formula & symmetry & case & method & remark & result \\
\hline
amorphous HfO2 bearing 6.7 OH groups per square nanometer & - & N atom (in C11H24HfN3; bonded to 2 C and Hf; one of 2 alike) of reacted HfCp(NMe2)3 (split into C9H17HfN2 (on O) and C2H7N (with H from the slab, with no bond to the surface)), adsorbate coverage of 0.84 per nm² & PBEsol ΔSCF on r2SCAN+rVV10 geometries & not checked against measurements; one small patch, and a learned potential made the glass; other products may be lower & core-level N 1s binding-energy shift relative to N bonded to 2 C and Hf in gaseous HfCp(NMe2)3, a mean over 3 such atoms -1.57 eV \\
amorphous HfO2 on an amorphous In2O3 substrate & - & O vacancy with added S (charge +6; 2.2 Å into the amorphous HfO2 from the interface; nearest its centre are S at 0.0 Å, O at 1.5 Å and O at 1.5 Å) in a stack & PBEsol on HSE06 geometries & atoms' shifts narrowly missed their lab check; one small model of the interface; includes a wider rearrangement of the stack & initial-state contribution to the defect-induced O 1s binding-energy shift of an atom 3.5 Å from the defect's center 0.66 eV; defect-induced Hf 4f XPS binding energy shift in the initial-state approximation for the one atom of the lower-valued of 2 types located 3.5 Å from the center of the defect 1.06 eV; defect-induced ΔE_B(Hf 4f) (initial state, one atom 3.5 Å from the defect center, higher of 2 distinct values there) 1.13 eV \\
Al3Ni & Pnma & interstitial N next to a vacancy of Al, vacancy on the 8d Al site & PBEsol & not checked against measurements; a lower pair with a displaced host atom isn't counted; only metastable, as the same atoms are lower as a pair & defect formation energy relative to the lowest-energy N site at the Al-rich limit where a native defect becomes spontaneous 2.66 eV; defect formation energy relative to the lowest-energy N site at the Ni-rich limit where a native defect becomes spontaneous 1.31 eV; relative formation energy of N (most stable site = 0) at chemical potentials midway between the two limits 1.62 eV \\
diamond (C) & - & substitutional Si impurity complexed with a substitutional Be impurity, most stable configuration of each charge state & HSE06 & - & lowest principal value of the force dipole tensor at defect charge q = 0 (positive when it dilates the crystal) -0.1 eV; intermediate eigenvalue of the elastic dipole tensor in charge state 0 (positive for lattice expansion) 37.7 eV; maximum eigenvalue of the elastic dipole tensor P_ij for q = 0 (positive = expansive) 37.7 eV \\
Ru(cyclo[CCHCHCHCHCH])* dissociation on Al/Ru-terminated RuAl(110) (yielding Ru* + cyclo[CCHCHCHCHCH]*) & - & - & harmonic transition-state theory on RPBE//rev-vdW-DF2 & an adsorbate's ring lies on the surface, and has nearly left its metal; the saddle has no imaginary mode on a rigid slab & base-10 logarithm of the forward reaction rate constant in s⁻¹ at 200 °C -2.8; base-10 logarithm of the forward reaction rate constant in s⁻¹ at 300 °C -0.1; base-10 logarithm of the forward reaction rate constant in s⁻¹ at 400 °C 1.8 \\
hydroxylated α-cristobalite SiO2(101) with 4.9 single silanols per nm² & - & reaction CoCp(CO)2 → Co(C5H5)(CO)* + CO (neutral ligand's displacement), A = 1.63 nm² per surface cell & r2SCAN+rVV10 & - & d(Co–O) at the TS (bond formed) 2.04 Å; transition-state interatomic distance of the Co–C bond broken in the reaction 2.40 Å; ν_i(TS), lower bound 102 cm^-1 \\
Al8Mo3 & C2/m & interstitial N next to a vacancy of Al, vacancy on the 4i Al site whose nearest neighbor is Al at 2.65 Å, cell with β = 101° & PBEsol & not checked against measurements & defect formation energy relative to the lowest-energy N site at the Al-rich limit where a native defect becomes spontaneous 2.29 eV; defect formation energy relative to the lowest-energy N site at the Mo-rich limit where a native defect becomes spontaneous 1.34 eV; relative formation energy of N (most stable site = 0) at chemical potentials midway between the two limits 1.80 eV \\
gaseous Hf(NCO)3 & - & name: tris(isocyanato)hafnium & binary-encounter-Bethe (BEB) theory on G0W0 levels//ωB97X-D3(BJ) & not checked against measurements & maximum total electron-impact ionization cross section 18.0 Å²; electron energy at the ionization cross section maximum 87 eV \\
the aqueous cleavage of the Si-O bond of Si(OH)3-OHf(OH)3 (a cluster model of a silicate of Hf) by F⁻ & - & 3 further explicit waters, etchant at 1 mol/L, associative path & r2SCAN-D4/SMD//B3LYP-D4 & this method missed its lab check; includes the metal's uptake of water; the metal may hold too few waters; forms with a further bridge, which can be much lower, were left out & ΔG‡(TS1) vs. separated reactants (Si–F formation, 25 °C) -10.1 kJ mol⁻¹; G_rel of the 1st intermediate (adduct, T = 25 °C, referenced to separated reactants) -17.1 kJ mol⁻¹; Gibbs free energy of TS2 (2 H transfers) relative to the separated reactants at 25 °C 1.8 kJ mol⁻¹; G_rel of intermediate 2 (adduct, 25 °C, reference: reactants at infinite separation) -19.6 kJ mol⁻¹; ΔG(TS3, Si–O cleavage) vs. separated reactants at 25 °C -4.8 kJ mol⁻¹ \\
zinc-blende CdS & F-43m & K on Cd's site & r2SCAN with HSE06 band edges & this method missed its lab check & most positive stable charge 1 e; q_min (lowest stable charge state) -1 e \\
Mg on Ga's site with added H near the interface of Si3N4 on the polar faces of GaN & - & 0.9 Å into the GaN from interface 1, the Ga face, (0001), of GaN against Si3N4 & r²SCAN & one site in one model; its depth differs with its charge; this method missed its lab check & N–H bond length in charge state 0 1.023 Å; harmonic-approximation N-H stretch wavenumber ν̃ at q = 0 3391 cm^-1; anharmonic N–H stretching frequency, charge state 0 3231 cm^-1; harmonic ω(N-D) at charge state 0 2478 cm^-1; ν_anh(N-D), charge 0 2392 cm^-1 \\
Si & P63/mmc, #194 & hexagonal-diamond structure, in shear on (10-10) along [-12-10], other stresses relaxed & HSE06 on r2SCAN geometries & on a coarse k-mesh that may miss the band edges & energy gap E_g at the strain of maximum r2SCAN stress 0.00 eV \\
alpha-Al2O3 & - & substitutional Te on the O site, N↑ − N↓ equivalent to 0 μB at q = 0 and 1 μB at q = -1 & HISS & one charge is never the lowest (negative U); one vibration describes it poorly; such values missed their lab check & S (q = 0, from the q = -1 geometry) 92; ħω_eff, charge state q = 0, along the 0/-1 configuration coordinate 27 meV; ħω_eff, charge state q = -1, along the 0/-1 configuration coordinate 32 meV; 0 K emission peak width (FWHM) for capture of a VBM hole by the -1 charge state 0.68 eV \\
initially bare CoSi2(111), ending in a Si-Co-Si trilayer, after adsorbing 16.4 N per nm² & - & 1.10 nm² cell & r2SCAN+rVV10 & a rebuilt layer, which a real surface needn't reach; r2SCAN+rVV10's magnetism here may be an artefact & work function Φ 4.64 eV; Φ(modified) − Φ(unmodified) -0.69 eV \\
rutile TiO2 with 1 Ga for Ti and 1 V for Ti in 16 formula units & - & lowest arrangement found, stress-free, space group Cm & LDA & not checked against measurements & computed electronic band gap 1.54 eV \\
bilayer of BiTeBr (Br-Bi-Te from the bottom) on BiTeBr (Te-Bi-Br from the bottom) in AbC BcA stacking & - & sites labeled bottom to top, uppercase for anions and lowercase for cations & optB86b-vdW & not checked against measurements & interlayer shear mode (SM) frequency for rigid layers 11.5 cm^-1; wavenumber of the rigid-layer breathing mode 21.5 cm^-1 \\
clean TiN(100) & - & surface Ti atom (bonded to 5 N, and to N of the adsorbate; 0.1 Å below the adsorbate-free surface's top heavy atom) beside intact adsorbed MeNH2, adsorbate coverage of 0.86 per nm² & r2SCAN+rVV10 & - & smallest bonded Ti–N distance 2.08 Å; maximum Ti–N bond length 2.13 Å; Ti(surface)-N(adsorbate) bond distance 2.28 Å \\
Ru(0001) with no preadsorbed species & - & band of the rock of NH2 bonded to two Ru (2 modes per cell) at the reacting site after the step N2H4 → NH2* + NH2* (N2H4 dissociates at its N-N bond), in-plane cell area of 1.0 nm² & r2SCAN+rVV10 & not checked against measurements; the product may have lower forms & integrated IR absorption intensity per cell, polarised along the surface normal 0.0 km/mol \\
beta-Ga2O3 & C2/m, #12 & substitutional Tc on the Ga site, charge +3, spin 1/2, on the Ga site with 4 O at a mean 1.84 Å, about Cs symmetry, nucleus: Ga with 4 O at 1.81 to 1.97 Å, 3.16 Å from the atom with the most spin, mean of 2 alike & HSE06 & - & ⁶⁹Ga quadrupole coupling constant 54.6 MHz; asymmetry of the EFG tensor 0.40; spin-up minus spin-down electron count in the atom's Voronoi cell 0.006 electrons; site-projected net spin of s character (PAW sphere) 0.002 electrons; site-projected net spin of p character (PAW sphere) 0.005 electrons; d contribution to the site's PAW-sphere spin magnetisation 0.002 electrons \\
gas-phase conversion of WF5I to WF4I2 via protonolysis by HI with release of HF & - & - & CCSD(T)//ωB97X-D3(BJ) & the same calculation in ωB97M-V missed its lab check on activation energies; part of the path wasn't followed, so the barrier may be higher; its basis overbinds saddles with such heavy atoms, so the barrier is probably too low & enthalpy of activation at 298 K (singlet pathway, from separated reactants) 102.5 kJ mol⁻¹ \\
o-ZrO2 (Pca2₁, polar) with 3.12% of O sites vacant and uncompensated & - & (111)-oriented film under -2% in-plane biaxial strain, Zr32O62 cell, homogeneous switching through the tetragonal structure & r2SCAN+rVV10 & this method missed its lab check; real films switch at far lower fields & E_c,int from the path's maximum slope, forward direction 9.0 MV/cm; homogeneous-switching coercive field from the path's steepest slope, backward 10.1 MV/cm \\
Cl-covered Au(100) at a coverage of 5.9 Cl atoms/nm², starting from the clean surface & - & surface area of 1.34 nm² per cell & RPBE//r2SCAN+rVV10 & r2SCAN+rVV10 missed its lab check on level shifts & work function Φ 6.02 eV; Φ(modified) − Φ(unmodified) 1.17 eV \\
an As vacancy near the interface of pseudomorphic In0.5Ga0.5As on InP(001) & - & 9.6 Å into the In0.5Ga0.5As from interface 2, at a site bonded to 2 Ga + 2 In & HISS & one site in one model; one charge is only metastable; not converged with the cell's size; the same calculation in HSE06 missed its lab check & Fermi level position above the In0.5Ga0.5As VBM where the stable charge state changes between +1 and -1 0.97 eV; Fermi level position above the In0.5Ga0.5As VBM where the stable charge state changes between 0 and -1 0.95 eV; Fermi level position above the In0.5Ga0.5As VBM where the stable charge state changes between -1 and -2 1.41 eV \\
the reaction Rh(MeCp)(chd)* → Rh(cyclo[C(CH2)CHCHCHCH])(chd)* + H* on Rh(211) precovered with 7.9 O per nm² & - & 1.78 nm² cell, chd: 1,3-cyclohexadiene & rev-vdW-DF2 & this method missed its lab check on clean surfaces' barriers; the layer rearranges into a higher form than its reference, and a lower one may exist; an adsorbate's ring lies on the surface, and has nearly left its metal & E_a from the adsorbed reactant 0.59 eV \\